First-principles data

Task: estimate the r2SCAN+rVV10 result for one He atom in a-SiO₂ (transition state at a single cell's bottleneck: centre to nearest atom of the empty glass 2.12 Å, ring composition 7 Si and 7 O, shortest guest–glass separation He···O 2.35 Å) (remark: a learned potential made the glass).
Answer: highest harmonic normal-mode frequency of the gas species with the glass network fixed 430 cm⁻¹ and rigid-host harmonic frequency ω of guest mode 2 (in descending order of frequency) 240 cm⁻¹

Q: What does LAK on r2SCAN geometries give for an O atom (bonded to 1 In, 1 Ga and 1 Zn; to 1 In, 1 Ga and 2 Zn without the defect; 2.70 Å from the defect) at an O vacancy (charge +2; the missing O was bonded to 3 In and 1 Ga; nearest metals Ga at 2.1 Å, In at 2.4 Å, In at 2.4 Å, In at 2.6 Å and In at 3.1 Å) in InGaZnO₄ in a low-density amorphous state at 5.53 g/cm³ (remark: such values missed their lab check; a learned potential made the glass)?
A: The nuclear quadrupole coupling constant C_Q of ¹⁷O is 2.83 MHz.

Q: What does one-shot HSE06 on r2SCAN+rVV10 orbitals and geometries give for a free-standing (011) film of 8 cation layers cut from monoclinic (P21/c) HfO2 (with 1 × (O replaced by 2 F) on each face per 37 Å² cell) (remark: not checked against measurements; the k-mesh can miss a band edge)?
A: The VBM depth below the mean vacuum level of the two faces is 9.03 eV, the mean of the top- and bottom-surface EAs is 3.17 eV and the computed band gap (counting any surface states) is 5.9 eV.